Simulation summary

| Crystal | Method | Remark | Rate per path of exchange with a surface atom (25 °C) [s⁻¹] | Rate per path of exchange with a surface atom (100 °C) [s⁻¹] | Rate per path of exchange with a surface atom (250 °C) [s⁻¹] | Rate per path of exchange with a surface atom (400 °C) [s⁻¹] |
|---|---|---|---|---|---|---|
| a single Cu adatom on Cu(100) | transition-state theory on PBEsol with r²SCAN+rVV10's prefactor | the same calculation in r2SCAN+rVV10 missed its lab check on barriers; the prefactor is assumed, and may be tenfold off | 0.0011 | 1.5 | 5300 | 490000 |
| single Co adatom on Mo(110) with 0.25 ML Si substituted into the top layer | transition-state theory on r²SCAN+rVV10 | not checked against measurements; functionals disagree on its spin; the added element's arrangement is assumed; the prefactor is assumed, and may be tenfold off | 0.90 | 330 | 270000 | 1.1e+07 |